Calculated properties

Zr5C4N (R-3m); r2SCAN; DOS at EF: 0.16 per eV per atom
ZnPd3O6 (Cmmm); r2SCAN shifted to the HSE06 gap; refractive index n (λ → ∞): 3.33; ε_inf: 11.1; n(589 nm): 3.83; zero-frequency electronic birefringence Δn(0): 0.255; birefringence at 589 nm: 0.262; E_onset (direct absorption, α = 1/μm): 1.31 eV
SnSr (#63); r2SCAN; ΔHf: -0.8 eV per atom
TaMnBa₂O₆ (#139); r2SCAN+U; number of 5p electrons per barium atom in filled states: 5.9; barium 5p band centre (filled states only, valence band top at zero): -11.05 eV; number of 3d electrons per manganese atom in filled states: 4.9; manganese 3d band centre (filled states only, valence band top at zero): -3.86 eV; number of 5d electrons per tantalum atom in filled states: 2.4; tantalum 5d band centre (filled states only, valence band top at zero): -4.21 eV
AuPt₄Sr₂As₃ (#115); r2SCAN; mean imaginary part of the interband dielectric function from 800 to 2500 nm: 21
LaYSc2 (Fm-3m); r2SCAN; absorption cross section per particle volume (C_abs/V) for a small sphere immersed in water, 400 to 700 nm: 19 μm²/μm³; absorption cross section per particle volume (C_abs/V) for a small sphere immersed in water, 700 to 1350 nm: 6.5 μm²/μm³
Ga₈Ni₄Mg (#139); r2SCAN; hyperbolic window width: 0.00 eV; mean imaginary part of the interband dielectric function from 800 to 2500 nm: 49
double perovskite IrYbSr₂O₆; r2SCAN; Yb spin moment magnitude (with SOC): 0.80 μB; Ir spin moment magnitude (with SOC): 0.77 μB; net spin magnetic moment including spin–orbit interaction: 2.67 μB per formula unit
C₁₀H₈N₂O₈ (#14); r2SCAN with spin–orbit coupling; r2SCAN+SOC band gap: 2.07 eV
WCr2Al (Fm-3m); r2SCAN; real part ε1 of the complex permittivity for 633 nm light: 19; optical dielectric constant (imaginary part, 633 nm): 18
KCuFeP₂O₈ (#14); r2SCAN+U; b-axis electron effective mass: 15 m₀
BaSi₂As₂ (#105); r2SCAN+rVV10; energy separation ΔE to the next valence band: 0.88 eV